Computed values

We ran PBEsol+DMFT at 600 K with a fixed double counting, paramagnetic on Ti₅Si₃C [P6₃/mcm, No. 193] and found that its paramagnet's gap by DMFT is 0.0 eV, its mass enhancement by DMFT is 1.20, its electronic heat capacity coefficient γ by DMFT, per formula unit is 14.6 mJ/(mol K²), its largest instantaneous local moment along one axis by DMFT is 1.64 μB and its paramagnet's largest lasting local moment along one axis by DMFT is 0.20 μB.

We ran DFT (r2SCAN) on SrW₂O₆ [C2/m, No. 12] and found that its magnetic moment is 0.00 μB per atom.

When Sr₃As₄ [Fdd2, No. 43] is calculated with hybrid DFT (HSE06), the calculated least direct gap is 1.40 eV.

When ScAlCO [P6₃mc, No. 186] is calculated with DFT (r2SCAN), the shear modulus is 128 GPa and the Young's modulus is 312 GPa.

We ran hybrid DFT (HSE06) on Ba2CeMnO5 [P21/c] and found that its mean altermagnetic splitting in HSE06 is 0.004 eV.

When ScPt2B [P6222] is calculated with the RPA on formation and cohesion (on r2SCAN's orbitals), the formation energy by the RPA is -0.91 eV per atom and the cohesive energy by the RPA is 6.08 eV per atom.

We ran DFT (r2SCAN) on Mn₂B₃ [Cmcm, No. 63] and found that its formation energy is -0.35 eV per atom.

When the RbCuZrS₃ (1 1 0) surface [Cmcm, No. 63] is calculated with DFT (r2SCAN), the surface energy is 0.52 J/m².